Simulation summary

YZrSb (I4/mmm) | r²SCAN | surface energy γ of the lowest-energy face in its most stable termination: 0.71 J/m2 | Φ (lowest-energy face, lowest-energy termination): 3.99 eV
FeB-type hafnium monoboride, Mo as a dilute alloying solute | r²SCAN | dilute heat of solution of Mo: 0.22 eV | Mo dissolution enthalpy under solute-saturated conditions: 0.49 eV | Mo-induced volume change per dopant atom: -6.5 Å3
B1 Pd2 Pr1 Pt1 (No. 99) | r²SCAN | G: 50 GPa | Young's modulus: 136 GPa
YAlO3 (Pnma) | HSE06 with spin-orbit coupling where it matters, at 300 K | electron density-of-states effective mass (HSE06): 3.33 m₀
C1 Co2 Si2 Y2(111) surface (No. 12) | r²SCAN | γ_surf: 1.6 J/m2
ordered Zr0.75Ti0.25O2 (No. 121), Pb incorporated on the Ti sublattice (Pb_Ti) | the study of a defect (r2SCAN, against HSE06's band edges) | ΔEf of the defect at midgap under optimal growth conditions for its formation: 1.52 eV
As1 In3 Se3 (No. 160), neutral Se-site vacancy (V_Se), Se-rich | r2SCANh | E_form: 2.7 eV
Al1 Re2(110) surface (No. 139) | r²SCAN | γ_surf: 2.8 J/m2
In1 O3 Sb1(001) surface (No. 33) | r²SCAN | γ_surf: 0.7 J/m2
Pt11AsS24 (R-3) | rev-vdW-DF2 | cell volume per atom: 18 Å^3/atom
Pb3Bi2Te2S4 (R-3m) | r2SCAN+rVV10 | calculated density: 7.46 g/cm^3 | E_coh: 3.40 eV per atom
Cu3 Pd4(40-1) surface (No. 12) | r²SCAN | workfunction: 4.9 eV
C1 Sc1 Ta1 (No. 156) | r2SCAN+rVV10 | net spin moment: 0.1 μB/atom
Sc2Ni3Si4 (Cmce) | r²SCAN | calculated density: 5.20 g/cm^3 | energy relative to the most stable decomposition products: 25 meV/atom | E_coh: 5.29 eV per atom | electronic DOS g(EF): 0.46 per eV per atom
Bi1 Ge2 Sr2 (No. 65) | r²SCAN | net spin moment: 0.0 μB/atom
Na2ZnSi2O6 (Fdd2) | HSE | calculated energy band gap: 5.9 eV
Ge1 Hf3 (No. 86) | r²SCAN | formation energy E_f of the most favorable swap defect between two different elements: 3.27 eV
As1 O4 Sr1 Tl1 (No. 19) | r²SCAN | heat of formation: -2.0 eV per atom
CdAlAsS (R3m) | r2SCAN+rVV10 | calculated energy band gap: 1.8 eV
Cl1 Sb2 Te1 (No. 166) | HSE | calculated energy band gap: 0.1 eV
Bi1 Co2 O6(2-1-12) surface (No. 162) | r2SCAN+rVV10 | workfunction: 6.6 eV
NaCl-type holmium monotelluride | r2SCAN+rVV10 (remark: 4f moments left out) | net spin moment: 0.0 μB/atom
Bi14 Mo5 O36 (No. 5), H interstitial (H_i) | the study of a defect (r2SCAN, against HSE06's band edges) | ΔEf of the defect at midgap under optimal growth conditions for its formation: 0.31 eV
USi3 (uranium trisilicide) (No. 221) | r²SCAN | net spin moment: 0.0 μB/atom